According to LAK, Y<sub>6</sub>ScInN<sub>8</sub> (R-3m, No. 166) has a formation energy of -1.67 eV per atom.